monoclinic Y2O3 (C2/m), As substituting for O (site 5 of 5), 1 in 18; r2SCAN; substitution energy 7.69 eV
SmCuSi (P63/mmc, hexagonal), (11-20) slab, 4.1 Å thick; LDA+U; net magnetic moment 2.14 μB per atom
Sc2CSe (R3m, rhombohedral), (11-20) slab, 5.6 Å thick; TPSS; ionization potential 3.60 eV
ordered W0.5Mo0.5S1.5Se0.5 (Pmc21, orthorhombic), 2D sheet, 1L nanosheet; r²SCAN+D3(BJ)-ATM (remark: doubtful); electron affinity 4.28 eV